ZrBeC (space group P6₃/mmc, No. 194); DFT-PBE; computed band gap 0.00 eV
NdTl (space group Pm-3m, No. 221); DFT (r2SCAN); bulk modulus 58 GPa
K₂MnF₄ (space group I4/mmm, No. 139); hybrid DFT (HSE06); formation energy -2.90 eV/atom
Rb₂Ti₄O₉ (space group C2/m, No. 12); r2SCAN+rVV10; bulk modulus 82 GPa
Ba₂MnCl₆ (space group Fm-3m, No. 225); DFT-PBE; magnetic moment 0.00 μB/atom
gamma-Na₂MoO₄; hybrid DFT (HSE06); computed least direct gap 5.69 eV [measured: Na2MoO4 (Fd-3m): optical gap = 4.57 eV (absorption edge from [F(R)hv]^2 plot, UV-Vis diffuse reflectance)]
C₂₈P₁₀SCl₆ (space group P3, No. 143); r2SCAN+rVV10; density 2.09 g/cm³; energy above competing phases 23 meV/atom; cohesive energy 5.97 eV/atom; states at Fermi level 0.00 per eV per atom
MnHfO4 (space group P2/c); r2SCAN+U; formation energy -2.82 eV/atom
SrMn₂O₅ (space group Cmmm, No. 65); r2SCAN+U; density 5.48 g/cm³; energy above competing phases 139 meV/atom
K₃AgNiO₃ (space group I4mm, No. 107); DFT (r2SCAN); formation energy -1.09 eV/atom
CuHgTeI (space group Pmc2₁, No. 26); r2SCAN+rVV10; magnetic moment 0.00 μB/atom
cubic perovskite CsCdF₃ (space group Pm-3m, No. 221); PBE0; volume 18.2 Å³/atom
CoF₄ (space group I-43m, No. 217); DFT (r2SCAN); magnetic moment 1.00 μB/atom
LiC2O2 (space group C2/m); DFT (r2SCAN); density 1.91 g/cm³; energy above competing phases 294 meV/atom; cohesive energy 5.62 eV/atom
TmIr₂Zn₄ (space group P4₂/mnm, No. 136); DFT (r2SCAN); formation energy -0.45 eV/atom
TlGa₄AsP₄ (space group R3m, No. 160); hybrid DFT (HSE06); computed band gap 0.59 eV